DFT results

Compound	Method	Remark	ε(0)
amorphous N55Si45 at 2.895 g/cm³	DFT-r2SCAN	a learned potential made the glass	8.92